Task: estimate the DFT-PBE result for a neutral V_Se center (5-fold site) in triclinic niobium selenide (Nb2Se3) (space group P-1, no. 2) (30-atom supercell).
Answer: density of states within about 0.4 eV of the Fermi energy 0.496 states/eV per atom

Task: estimate the rev-vdW-DF2 result for Sb substituting for Ta (site 2 of 3) in TaVN2 (space group P-6) (11.1% Sb).
Answer: density of states within about 0.4 eV of the Fermi energy 0.259 states/eV per atom

Task: estimate the DFT-PBEsol result for Zr substituting for Hf in Hf2Ti3CN4 (space group R-3m) (16.7% Zr).
Answer: density of states within about 0.4 eV of the Fermi energy 0.362 states/eV per atom

Task: estimate the DFT (r2SCAN) result for CuNi11Al4 (space group Pm-3m).
Answer: density of states within about 0.4 eV of the Fermi energy 0.748 states/eV per atom and ΔH_mix relative to Cu3Al (Fm-3m) and Ni3Al (Fm-3m) -18.02 meV/atom